Crystal & Space group & System & experimental value & Theory & Remark & Result \\
\hline
K3BAs2 & C2/c & (110) surface, 6.3 Å film & - & HISS & - & ionization potential 3.40 eV \\
orthorhombic Hf3Co4Ge2Si2 & No. 71 & - & - & r²SCAN & - & density of states within about 0.4 eV of the Fermi level 0.586 states/eV per atom \\
monoclinic Mo2STe2Se & No. 6 & - & - & revTPSS & doubtful: it includes the strain energy of another functional's geometry & formation energy -0.53 eV per atom \\
ZrPd2Al5 & - & slab cut parallel to the (100) plane, ca. 10 Å thick, in the ordered crystal's own setting, outermost Al sites occupied by In & - & HISS & doubtful & density of states within about 0.2 eV of the Fermi level 0.294 states/eV per atom \\
AgBSe2 & P1 & Sb substituting for Se (site 2 of 4), 1 in 16 & - & CAM-B3LYP & - & computed widest gap near the Fermi level 3.645 eV; computed gap between filled and empty levels 3.645 eV; net spin moment of the cell 1 μB \\
Ga2SbS4 & I4/m & (100) surface, 14.4 Å film & - & PBEsol & - & computed band gap 0.00 eV \\
γ2-Mn5Al8 & No. 160 & silver substituting for manganese (Ag_Mn) (next to 6 Al and 6 Mn), sublattice concentration 1/10 & - & HSE06 & doubtful & net spin moment of the cell 30.39 μB \\
tetragonal MgPt5P & No. 123 & arsenic substituting for phosphorus (As_P), sublattice concentration 1/4 & - & r²SCAN & - & density of states within about 0.4 eV of the Fermi level 0.393 states/eV per atom \\
monoclinic W4Ir4MnCo7 & No. 8 & near configuration & - & r²SCAN & doubtful & lattice constant a 10.44 Å; lattice constant b 8.493 Å; lattice constant c 9.224 Å; shortest distance between the two Mn atoms 2.555 Å \\
cubic Fr2RbGaF6 & No. 225 & aluminum substituting for gallium (Al_Ga), sublattice concentration 1/4 & - & r²SCAN & - & substitution energy -3.65 eV \\
monoclinic indium germanate & - & rhenium substituting for germanium (Re_Ge), sublattice concentration 1/8 & undoped In2Ge2O7 (C2/m): band gap 4.43 eV & LDA & doubtful: the moment doesn't fit the electron count, so bands are partly filled on this k-mesh & computed widest gap near the Fermi level 1.972 eV; computed gap between filled and empty levels 0.000 eV \\
orthorhombic Be2FeRuSi2 & No. 38 & - & - & r²SCAN & - & energy of mixing from BeRuSi and BeFeSi in the I4mm structure 32.71 meV/atom \\
tetragonal Co2NiAg & No. 139 & (1 0 0) surface plane, d_slab = 7.1 Å & - & r²SCAN & - & work function 4.43 eV \\
ScInAl & - & (11-20) film, about 14 Å thick, with Mg for the outermost Al & - & PBEsol & - & mean distance to the nearest neighbour 2.838 Å; height between the outermost atoms 12.68 Å; distance from a replaced site to the nearest atom of the rest of the film 2.879 Å \\
Ca2Au3InGa4 & P-4m2 & Zn substituting for In, 1 in 4 & - & r²SCAN & - & lattice constant a 4.298 Å; lattice constant c 11.11 Å; mean distance from the doped site to its 8 nearest neighbours 2.780 Å; change in volume per atom -1.113 % \\
Na2PbMnCl6 & R3 & neutral Cl interstitial, 30-atom cell, from the pure elements & - & PBEsol & - & formation energy -0.02 eV \\
D019 WIr3 & - & (0001) surface plane, d_slab = 4.4 Å & - & BLYP & - & work function 4.89 eV \\
tetragonal MoCoGa & No. 107 & - & - & HSE06 & - & computed band gap 0.00 eV \\
PdNi2 & P-3m1 & - & - & PBEsol & - & density of states within about 0.2 eV of the Fermi level 1.616 states/eV per atom; spin polarisation near the Fermi level -70.19 %; shear modulus (Hill average) 87.02 GPa; Young's modulus (Hill average) 230.1 GPa; elastic constant C11 360.2 GPa; elastic constant C12 158.3 GPa \\
MoP & P3m1 & Lu substituting for Mo, 1 in 18 & - & HSE06 & - & substitution energy 0.27 eV \\
trigonal TaSnSSe3 & No. 156 & neutral tin-on-sulfur antisite defect (Sn_S), 24 atoms per supercell & - & rev-vdW-DF2 & - & density of states within about 0.4 eV of the Fermi level 0.406 states/eV per atom \\
trigonal Nb2W2S7Te & No. 156 & scandium substituting for tungsten (Sc_W) (site 2 of 2), sublattice concentration 1/6 & - & r²SCAN+D3(BJ) & - & density of states within about 0.4 eV of the Fermi level 0.503 states/eV per atom \\
tetragonal YRh2B2C & No. 139 & (1 0 0) surface plane, d_slab = 5.6 Å & - & HSE06 & doubtful: it includes the strain energy of another functional's geometry & surface energy 2.09 J/m² \\
tetragonal Ca2Ir4ZnGa3 & No. 115 & neutral gallium-on-iridium antisite defect (Ga_Ir) (site 3 of 3), relative to the pure elements, supercell of 30 atoms & - & LDA & doubtful: it includes the strain energy of another functional's geometry & formation energy 0.23 eV \\
rhombohedral Zr2VCu3 & No. 166 & - & - & AM05 & - & formation energy -0.03 eV per atom \\
monoclinic Tl3SeF & No. 11 & - & - & HSE06 & - & computed smallest direct gap 1.491 eV \\
Li3Ta2NbCo3Al3 & Imm2 & - & - & PBEsol & doubtful & hole mass (harmonic mean over directions) 0.419 m_e \\
MgCd2Zn3Se6 & Cm & Cl substituting for Se (next to 3 Cd and 1 Zn), 8.33% Cl & - & r²SCAN & - & lattice constant a 15.53 Å; lattice constant b 4.103 Å; lattice constant c 9.929 Å; mean distance from the doped site to its 4 nearest neighbours 2.692 Å; change in volume per atom 0.984 % \\
CuBiS2 & R-3m & (11-20) surface, 10.4 Å film & - & r²SCAN & - & mean distance to the nearest neighbour 2.260 Å; distance between the film's outermost nuclei 8.130 Å; shortest distance between two atoms 2.112 Å \\
monoclinic ZrVTe4 & No. 10 & atomically thin sheet, 2L & - & rVV10 & - & largest spin moment on one atom 1.530 μB \\
tetragonal Ti2TaRh3 & No. 123 & (1 1 0) surface plane, d_slab = 6.2 Å & - & r²SCAN & - & work function 4.27 eV \\
Hf6ZrC3N4 & C2/m & neutral C vacancy (site 2 of 2), 42-atom cell, from the pure elements & - & PBEsol & - & formation energy 1.37 eV \\